DFT results

compound & case & functional & remark & lowest removal energy found among the sites, with any ligands supplied by the surface [eV] \\
\hline
Pd(110) + 4.7 Cl/nm² (adsorbed on the bare surface) & removal of one surface atom as Pd(g), periodic surface cell, 0.86 nm² in area & r2SCAN+rVV10 & not checked against measurements; an upper bound; its electronic state is in doubt; r2SCAN+rVV10's magnetism here may be an artefact & 4.77 \\
initially bare Cu(111), after adsorbing 18.2 F per nm² & removal of one surface atom as Cu(g), 0.66 nm² cell & RPBE//r2SCAN+rVV10 & not checked against measurements; a rebuilt layer, which a real surface needn't reach; an upper bound & 2.79 \\
diamond (100) surface, initially bare with (2×1) symmetric dimers, with 4.0 × 10¹⁴ F atoms/cm² adsorbed & removal of one surface atom as CF(g), periodic surface cell, 1.01 nm² in area & HSE06//r2SCAN+rVV10 & not checked against measurements; an upper bound; r2SCAN+rVV10's magnetism here may be an artefact & 8.57 \\
partially F-substituted Si(100)-(2×1) with one OH and one H per dimer and all OH on the same side of the row, 3.4 OH nm⁻² exchanged for F & removal of one surface atom as SiF(g), periodic surface cell, 1.18 nm² in area & RPBE//r2SCAN+rVV10 & not checked against measurements; an upper bound & 5.31 \\
pristine rutile TiO$_{2}$(110) after substitution of 2 F for each of 2.6 O/nm² & removal of one surface atom as TiF4(g), periodic surface cell, 1.15 nm² in area & r2SCAN+rVV10 & not checked against measurements; an upper bound; sensitive to the slab's thickness & 5.10 \\
initially bare Si0.5Ge0.5(100), with buckled dimers (p(2×2)), after adsorbing 9.8 Br per nm² & removal of one surface atom as GeBr(g), 1.23 nm² cell & HSE06//r2SCAN+rVV10 & not checked against measurements; a rebuilt layer, which a real surface needn't reach; an upper bound; one random arrangement of the alloy & 3.52 \\
a-InGaZnO$_{4}$ with surface OH (rearranged structure) after OH → F exchange at 3.4 sites/nm² & removal of one surface atom as GaF3(g), periodic surface cell, 1.16 nm² in area & r2SCAN+rVV10 & not checked against measurements; an upper bound; one patch of a glass that a learned potential made & 6.82 \\
Mo(110) + 14.3 S/nm² (adsorbed on the bare surface) & removal of one surface atom as MoS(g), periodic surface cell, 0.84 nm² in area & rev-vdW-DF2//r2SCAN+rVV10 & not checked against measurements; a rebuilt layer, which a real surface needn't reach; an upper bound & 6.28 \\